DFT results

| Crystal | Symmetry | System | Theory | Remark | Magnetization M [μ_B/atom] |
|---|---|---|---|---|---|
| CuSnO2 | #107 | (100) surface plane, 7.7 Å film | GGA-PBEsol | - | 0.07 |
| ZrVS2Se2 | #6 | - | vdW-DF-C09 | - | 0.17 |
| L12 NiPt3 | #221 | - | GGA-PBEsol | - | 0.22 |
| B20-type MnGe | - | (001) surface plane, 7.1 Å film | GGA-PBEsol | - | 1.23 |
| Fe2Co4Ni | - | film with its surfaces parallel to the (100) planes, about 10 Å thick (on the ordered crystal's own axes) | GGA-PBE | - | 1.79 |
| WCo3 | #221 | (111) surface plane, 8.3 Å film | GGA-PBE | - | 0.34 |
| Hf2VS4Se2 | #8 | free-standing 2D crystal, 1 layer | PBE+D3(BJ) | - | 0.12 |
| B2 NiMn | #221 | - | GGA-PBEsol | - | 2.16 |
| Ti2FeCo2Ga | #63 | - | GGA-PBE | - | 0.35 |
| AgCrS2 | #160 | - | vdW-DF-cx | - | 0.75 |
| W2Cr2P3N | #156 | - | r²SCAN | - | 0.45 |
| CrAlO2Cl2 | #25 | free-standing 2D crystal, 1 layer | rev-vdW-DF2 | - | 0.50 |
| CoNi2Sn2S2 | #12 | - | r²SCAN | - | 0.21 |
| CdCl2-type CoCl2 | R-3m | sheet, 2 layers | rVV10 | - | 1.00 |
| Fe2CoNi | #123 | (110) surface plane, 6.1 Å film | AM05 | doubtful: the cell's symmetry or starting geometry may have kept it from a lower structure | 2.00 |
| VSn3O8 | #71 | - | HSEsol | - | 0.08 |